First-principles data

Within PBEsol ΔSCF on r2SCAN+rVV10 geometries, a surface Co atom (bonded to 9 Co, and to F of the adsorbate; 0.1 Å above the adsorbate-free surface's top heavy atom; one of 3 alike) beside intact adsorbed MoF6 on bare Co(0001) surface (areal coverage of 1.19 per square nanometer) (remark: its lab check passed, but had no case like this; its calibration, in a metal, may not carry over; at best metastable, as a reacted form is lower; about the mean of a spin-split line) is found to have a core-level Co 2p3/2 binding energy (from the Fermi level, calibrated to one measured line) of 778.18 eV. Within r2SCAN ΔSCF on r2SCAN+rVV10 geometries, a surface Co atom (bonded to 7 Si, and to As of the adsorbate; 0.4 Å below the adsorbate-free surface's top heavy atom) beside intact adsorbed AsH3 on clean Si-Co-Si trilayer-terminated CoSi2(111) (areal coverage of 0.91 per square nanometer) (remark: its lab check passed, but had no case like this; its calibration, in a metal, may not carry over) is found to have a core-level Co 2p3/2 binding energy (from the Fermi level, calibrated to one measured line) of 778.47 eV.